Calculated properties

crystal; space group; system; functional; ¹¹B quadrupolar coupling constant CQ [MHz]; ηQ; Voronoi atomic spin population ρ [electrons]; atomic s spin population ρs (PAW sphere) [electrons]; p contribution to the site's PAW-sphere spin magnetisation [electrons]
B1 N1; F-43m; (O_{N} + V_{B}) complex, charge -1, spin 1/2, about Cs symmetry, nucleus: B with 4 N at 1.47 to 1.59 Å, 3.06 Å from the atom with the most spin, mean of 2 alike; HSE; -1.30; 0.13; -0.002; -0.001; -0.003